First-principles data

Formula & Symmetry & System & Theory & Remark & Result \\
\hline
diffusion of the pair of substitutional Si and a vacancy on Ru sites along the Σ5 (210)[001] symmetric tilt grain boundary in CsCl-type RuAl & - & - & r2SCAN & not checked against measurements & migration barrier along [001] 2.51 eV \\
TiSi & Pnma & vacancy-mediated migration of cadmium, substituting for Si, with an Si vacancy partner, cell setting b < c < a & RPBE on r2SCAN geometries & not checked against measurements; an upper bound; activation energies built on it missed their lab check & migration energy along [100] 2.94 eV; upper bound on the migration barrier for three-dimensional diffusion 3.28 eV; highest saddle-point energy for solute jumps, relative to the most stable solute–vacancy pair 2.42 eV \\
MoP & P-6m2 & vacancy-mediated migration of hafnium, substituting for Mo, as a complex with a vacant Mo site & r2SCAN & not checked against measurements; a structure wasn't relaxed in its final electronic state; a saddle isn't fully relaxed; activation energies built on it missed their lab check & migration energy in the (001) plane 4.02 eV; upper bound on the migration barrier for three-dimensional diffusion 5.39 eV; highest saddle-point energy for solute jumps, relative to the most stable solute–vacancy pair 3.07 eV \\
ZrSi2 & Cmcm & interstitial platinum diffusion, unit cell chosen so that c < a < b & r2SCAN & not checked against measurements & migration energy in the (010) plane 2.60 eV; upper bound on the migration barrier for three-dimensional diffusion 5.19 eV; solution energy at the highest saddle point, relative to bulk Pt 1.89 eV \\